Calculated properties

At the r²SCAN+rVV10 level, the etch step (*O)3Si(NH2) + HF(g) → (*O)2SiF(NH2) + *OH (HF breaking the Si-O back bond) on α-cristobalite SiO2(101) with 4.9 NH2 per nm² (1.63 nm² cell) (remark: the surface is metastable, as it has a lower form) shows a length of the new Si-F bond in the product of 1.61 Å and a length of the new O-H bond in the product of 0.96 Å.

According to HSE06 (partly with r²SCAN force constants) + T-matrix and Boltzmann transport, V on Al's site in alpha-Al2O3 in R-3c (neutral, 2 unpaired electrons, 1e20 defects/cm³) (remark: the same calculation in r2SCAN missed its lab check; leaves out scattering by the defect's spin or reorientation) has a mean phonon-defect scattering rate from the mass change alone (2 THz) of 0.063 ns⁻¹, a mean phonon-defect scattering rate from the mass change alone (3 THz) of 0.38 ns⁻¹, a mean phonon-defect scattering rate from the mass change alone (4 THz) of 1.6 ns⁻¹, a mean phonon-defect scattering rate from the mass change alone (6 THz) of 25 ns⁻¹, a mean phonon-defect scattering rate from the mass change alone (8 THz) of 59 ns⁻¹ and a mean phonon-defect scattering rate from the mass change alone (12 THz) of 29 ns⁻¹.

At the B3LYP-D4/C-PCM level, the reaction of Si(OH)F2-NHSiH3 (cluster model of silicon nitride) with HO2⁻ in water that cleaves the Si-N bond of the cluster while leaving the O-O bond of HO2⁻ intact (3 further explicit waters, etchant at 1 mol/L, associative path) (remark: this method missed its lab check; a deeper minimum may come first, from which it would be higher; ωB97M-V's Si-N barriers are far below those from measured etch rates) shows a Gibbs energy rise at 25 °C (between the two points that set ωB97M-V's barrier) of 37.7 kJ/mol.

At the HSE06 on r²SCAN geometries level, an In atom (bonded to 6 O; 3.91 Å from the defect) at interstitial H (charge +1; as a hydroxyl; nearest metals Zn at 2.5 Å, In at 2.6 Å, Zn at 2.7 Å, Ga at 2.9 Å and Zn at 2.9 Å) in amorphous multicomponent oxide with In, Ga and Zn cations in a mole ratio of 2:1:1 (remark: such values missed their lab check, which had only other elements; a learned potential made the glass; includes a lasting rearrangement of the glass) shows a quadrupole coupling C_Q of ¹¹⁵In of -321 MHz.